Cd$_2$YSbO$_6$ (R3), shear strain of +0.75% between the [0001] and [11$\bar{2}$0] directions | HSE | calculated E$_g$^dir 3.535 eV | strain energy 0.174 meV per atom | shearing stress 0.567 GPa
InAl2P2As (P3m1), +3% biaxial strain in the (10-10) plane | B1WC | calculated E$_g$^dir 1.398 eV
InAuSTe (I2$_1$2$_1$2$_1$) | HSE | calculated E$_g$^dir 0.198 eV
cadmium lead phosphide CdPbP$_2$ (I$\bar{4}$2d), using the CdGeP$_2$ cell parameters | HISS | calculated E$_g$^dir 1.068 eV
zincblende cadmium sulphide, -2% strain applied along the [110] axis | EV93 | calculated E$_g$^dir 1.763 eV [measured: unstrained CdS (sphalerite, F-43m): band gap = 2.42 eV (298 K)]
BaCa2Pb3S6 (C2/m) | RS-DDH | calculated E$_g$^dir 2.458 eV
zinc indium gallium oxide Zn$_4$InGaO$_7$ (P6$_3$/mmc), +1% strain applied along the [1$\bar{1}$00] axis | HSE | calculated E$_g$^dir 2.770 eV
BeMgGe$_2$P$_4$ (I$\bar{4}$), using the MgBeSn$_2$P$_4$ cell parameters | GGA-PBEsol | calculated E$_g$^dir 0.967 eV